Calculated properties

Compound & Case & Theory & av. W–F bond distance [angstrom] & Average tungsten–oxo bond length [angstrom] & Mean tungsten–oxygen distance for coordinated OH⁻ [angstrom] & Number of solute–outer water hydrogen bonds with the solute as donor & Number of solute–outer water hydrogen bonds with the solute as acceptor \\
\hline
[WOF2(OH)3]²⁻(aq) & octahedral, doublet & B3LYP-D4/C-PCM with 12 explicit outer waters & 2.088 & 1.734 & 2.019 & 2 & 9 \\